Simulation summary

Sn atom dissolved interstitially in amorphous Si4O5N2, charge +1, mean over cells' lowest sites by DFT-r2SCAN (remark: this method missed its lab check; a learned potential made the glass; charge or spin leaves the guest in some cells) => distance from Sn to its nearest atom 2.25 Å
the reaction MoH2Cp2* + H* → MoHCp2* + H2* on Mo/Si-terminated tetragonal MoSi2(110) by harmonic transition-state theory on r²SCAN+rVV10//rev-vdW-DF2 (remark: the same calculation in rev-vdW-DF2 missed its lab check on barriers) => log10 of the forward rate constant in s⁻¹ (200 °C, per site at unit coverages) 8.5, log10 of the forward rate constant in s⁻¹ (300 °C, per site at unit coverages) 9.2, log10 of the forward rate constant in s⁻¹ (400 °C, per site at unit coverages) 9.6, log10 of the backward rate constant in s⁻¹ (300 °C, per site at unit coverages) 10.8